Calculations on an In atom (bonded to 5 O; to 6 O without the defect; 2.40 Å from the defect) at an O vacancy holding one H (charge +1; as H on metal; the missing O was bonded to 2 In and 1 Ga; nearest metals Ga at 1.8 Å, In at 2.2 Å, In at 2.4 Å, Ga at 3.4 Å and Zn at 3.5 Å) in amorphous In-Ga-Zn oxide (In:Ga:Zn = 3:1:2) with r2SCAN (remark: not checked against measurements; a learned potential made the glass; without the cell's charged background, about 0.2 eV higher per unit of positive charge; with the core hole its sign may differ) yield an initial-state In 1s binding energy relative to the average for indium in the defect-free film of -0.24 eV and an initial-state chemical shift of the In 1s XPS binding energy from the same atom's defect-free value of 0.18 eV.
With r2SCAN, we obtain for an In atom (neighbours O at 2.04, 2.11, 2.14, 2.14 and 2.33 Å; nearest metal Ga at 2.90 Å) in amorphous InGaZnO_x (In/Ga/Zn molar ratio 2/2/1) (defect-free, quenched sample 6) (remark: not checked against measurements; a learned potential made the glass) an initial-state In 1s binding energy relative to the average for indium in the defect-free film of 0.01 eV.
With r2SCAN, we obtain for an In atom (bonded to 4 O; 3.43 Å from the defect) at an O vacancy holding one H (charge -1; as H on metal; the missing O was bonded to 2 In and 2 Zn; nearest metals Zn at 1.8 Å, In at 2.0 Å, Zn at 2.3 Å, In at 2.7 Å and In at 3.7 Å) in amorphous InGaZnO_x (In/Ga/Zn molar ratio 5/1/6) (remark: not checked against measurements; a learned potential made the glass; it may ionize in a larger cell; metals trap two of the electrons, and in HSE06 such forms are almost never as stable as charge +1; without the cell's charged background, about 0.2 eV higher per unit of positive charge; with the core hole its sign may differ) an initial-state In 1s binding energy relative to the average for indium in the defect-free film of 0.61 eV and an initial-state chemical shift of the In 1s XPS binding energy from the same atom's defect-free value of 0.01 eV.
With r2SCAN, we obtain for an In atom (bonded to 6 O; 3.62 Å from the defect) at interstitial H (charge -1; as H on metal; nearest metals In at 1.8 Å, In at 2.3 Å, Zn at 2.4 Å, Zn at 3.0 Å and Zn at 3.1 Å) in amorphous InGaZnO_x (In/Ga/Zn molar ratio 2/1/1) (remark: not checked against measurements; a learned potential made the glass; usually not the lowest form at this charge; without the cell's charged background, about 0.2 eV higher per unit of positive charge; with the core hole its sign may differ) an initial-state In 1s binding energy relative to the average for indium in the defect-free film of -0.42 eV and an initial-state chemical shift of the In 1s XPS binding energy from the same atom's defect-free value of 0.00 eV.